Computed values

formula	symmetry	case	functional	remark	result
Ge atom inserted into amorphous Al2O3	-	q = 0, ensemble mean over amorphous models, lowest-energy site in each	PBEsol on r2SCAN geometries	not checked against measurements; a learned potential made the glass	solution energy referenced to bulk Ge 2.56 eV; formation energy with μ_Ge set to the energy of an isolated Ge atom -1.59 eV
amorphous InGaZnO4 of low density (4.75 g/cm³)	-	In atom (bonded to 5 O; 3.21 Å from the defect) at interstitial H (charge +1; as a hydroxyl; nearest metals Ga at 2.5 Å, Ga at 2.5 Å, Zn at 2.6 Å, In at 2.9 Å and In at 3.2 Å)	DFT-r2SCAN	such values missed their lab check, which had only other elements; a learned potential made the glass; the structure isn't a minimum in HSE06	¹¹⁵In quadrupolar coupling constant C_Q 128 MHz; quadrupolar asymmetry parameter ηQ 0.87
GaAs	F-43m	ordered alloy with Si substituting for 1 of 8 Ga atoms, neutral Ga7SiAs8 supercell, space group F-43m, uniaxial tension along [111], all other stress components relaxed	DFT-r2SCAN	-	minimum Ga–As distance at maximum stress among atoms that are neighbors in the unstrained crystal 2.45 angstrom; maximum Ga–As bond length at peak stress (bonds as defined in the unstrained crystal) 2.95 angstrom; minimum Si–As distance at maximum stress among atoms that are neighbors in the unstrained crystal 2.42 angstrom; maximum Si–As bond length at peak stress (bonds as defined in the unstrained crystal) 2.89 angstrom
pre-reaction complex of the gas-phase protolysis Al(CH3)2Cl + HCOOH → Al(HCOO)(CH3)2 + HCl	-	multiplicity = 1	PW6B95-D3(BJ)//ωB97X-D3(BJ)	not checked against measurements	H(298 K) − ΣH(free reactants, 298 K) -109.6 kJ/mol
amorphous Ga-Zn oxide (Ga:Zn = 1:2)	-	O atom (bonded to 1 Ga and 3 Zn; 3.01 Å from the defect) at interstitial H (charge -1; as a hydroxyl; nearest metals Zn at 2.5 Å, Zn at 2.7 Å, Zn at 2.8 Å, Ga at 2.9 Å and Ga at 3.0 Å)	HSE06 on r2SCAN geometries	such values missed their lab check; a learned potential made the glass; it may ionize in a larger cell; metals trap two of the electrons, and in HSE06 such forms are almost never as stable as charge +1	¹⁷O quadrupolar coupling constant C_Q -1.69 MHz
a-InGaO (In:Ga = 2:1)	-	In atom (bonded to 6 O; 3.92 Å from the defect) at an O vacancy holding one H (charge +1; as H on metal; the missing O was bonded to 3 In and 1 Ga; nearest metals In at 2.1 Å, Ga at 2.1 Å, In at 2.4 Å, In at 2.6 Å and In at 3.3 Å)	DFT-r2SCAN	such values missed their lab check, which had only other elements; a learned potential made the glass	¹¹⁵In quadrupolar coupling constant C_Q 118 MHz; quadrupolar asymmetry parameter ηQ 0.28
initially bare NiAl(110), after adsorbing 17.3 Cl per nm²	-	0.92 nm² cell	r2SCAN+rVV10	a rebuilt layer, which a real surface needn't reach; from a provisional projection	⟨ICOHP⟩ of intact Al–Ni back bonds, before modification, surface Al sites taking up 1 added Cl -1.41 eV; mean ICOHP per intact Al–Ni back bond in the modified surface, surface Al carrying 1 added Cl -1.50 eV
a-InGaO (In:Ga = 1:5)	-	O atom (neighbours Ga at 1.83 Å (which has 4 O), Ga at 1.90 Å (4 O), In at 2.16 Å (5 O); 2.46 Å from the defect) at an O vacancy (charge +1; the missing O was bonded to 1 In and 2 Ga; nearest metals Ga at 2.1 Å, In at 2.1 Å, Ga at 2.6 Å, Ga at 2.9 Å and Ga at 3.4 Å)	HSE06 on r2SCAN geometries	not checked against measurements; a learned potential made the glass; it may ionize in a larger cell; this form is never the stable one in HSE06	Fermi contact coupling A_iso of ¹⁷O -168 MHz; smallest-magnitude principal value of the ¹⁷O hyperfine tensor -158 MHz; intermediate-magnitude principal value of the ¹⁷O hyperfine tensor -160 MHz; ¹⁷O hyperfine coupling Azz (largest-magnitude principal value) -187 MHz
fluorinated (-111) surface of monoclinic HfO2 with 18.3 F atoms per nm²	-	etch step *HfF5 + HCl(g) → *HfF5-Cl + H (on 1 F) (HCl splitting its H-Cl bond), 1.31 nm² slab cell	HSE06-D3(BJ)//r2SCAN+rVV10	not checked against measurements; the surface is metastable, as it has a lower form	E(TS) − E(adsorbed state) 0.87 eV; energy of the TS referenced to the separated reactants 0.52 eV; maximum energy climb along the reaction path, from any state to a later one 0.87 eV
Si-terminated IrSi(011) bearing a NH adlayer (axes b < a < c)	-	slab cell with a surface area of 1.57 nm²	rev-vdW-DF2	lies above a mixture of thinner and denser layers in rev-vdW-DF2	Φ at 2.5 adsorbates per nm² 4.81 eV; q_Bader per adsorbate (average, 2.5 nm⁻²) -1.04 e; Φ at 5.1 adsorbates per nm² 4.62 eV; q_Bader per adsorbate (average, 5.1 nm⁻²) -1.06 e; Φ at 7.6 adsorbates per nm² 4.59 eV; q_Bader per adsorbate (average, 7.6 nm⁻²) -1.08 e
intermediate of the gas-phase reaction Hf(CH3O)(MeCp)2(CH3) + cyclo[NHSiH2NHSiH2] → Hf(NHSiH2NHSiH2OCH3)(MeCp)2(CH3)	-	singlet, with both the old and the new bonds; second reactant: a molecular model of a silazane ring of two Si; surface modeled: silicon nitride	r2SCAN-D4//ωB97X-D3(BJ)	not checked against measurements; a structure keeps a stray imaginary mode	H(298 K) − ΣH(free reactants, 298 K) -57.6 kJ/mol
chlorine substituting for oxygen in amorphous indium gallium zinc oxide (In:Ga:Zn = 1:3:2)	-	O site with d(O–Ga) = 1.89 Å and d(O–Zn) = 1.99, 1.99, 2.00 Å in the defect-free cell	DFT-r2SCAN	a learned potential made the glass; not checked against measurements; one site in one model; includes a lasting rearrangement of the glass	reaction energy ΔE for V_O (charge 0) + ½Cl2 → filled site (charge +1) with EF at the conduction band minimum (negative if favourable) -2.40 eV; reaction energy ΔE for V_O (charge +2) + ½Cl2 → filled site (charge +1) with EF at the conduction band minimum (negative if favourable) -1.44 eV
β-Si3N4	-	C–O complex (CSi–ON), charge +1, on the N site with 3 Si at 1.73 Å, atom: C with 3 N at 1.38 to 1.40 Å, part of the defect	DFT-r2SCAN	-	ground-state Bader charge of C 1.57 e
an O vacancy holding one H in amorphous In-Ga oxide (In:Ga = 1:2)	-	charge +1, with H bonded to Ga at 1.60 Å, In at 1.94 Å, and 2.62 Å from the nearest O	DFT-r2SCAN	a learned potential made the glass; this method's wavenumbers just missed their lab check	highest harmonic wavenumber of H 1893 cm⁻¹; net atomic charge of H from Bader analysis -0.45 e
wurtzite GaN with 25% Lu on the cation sublattice	-	σ = 0, monodomain, single SQS configuration, Ga36Lu12N48	DFT (LDA)	the same calculation in r2SCAN+rVV10 missed its lab check	d33 9.9 pm/V; d31 -4.2 pm/V; d15 -4.0 pm/V; effective piezoelectric coefficient d33,f of a clamped film along c 5.95 pm/V
wurtzite AlN with Zn on 4.17% of the cation sites and O on 4.17% of the anion sites	-	stress-free, one quasi-random Al46Zn2N46O2 cell	DFT-r2SCAN	the same calculation in r2SCAN+rVV10 missed its lab check	kt2 (electromechanical coupling) 6.3 %